First-principles data

Formula	Space group	Case	Theory	Result
LaMn2GeSi	I4mm	+1% biaxial strain in the (001) plane	PBEsol+DMFT	long-time d-shell moment in the paramagnet (maximum over sites) 2.183 Bohr magnetons; largest instantaneous d-shell moment m_inst 2.781 Bohr magnetons
CsBe4As3	P4/mmm, #123	under uniaxial strain of +1.5% in the [001] direction	B3PW91	calculated bandgap energy 1.53 eV